r2SCAN+SOC run on tetragonal ZrAuGe₂ [P4/mmm], neutral Ge antisite on the Au site, 32-atom supercell, referenced to the pure elements (remark: doubtful: it includes the strain energy of another functional's geometry) finished: formation energy = 0.81 eV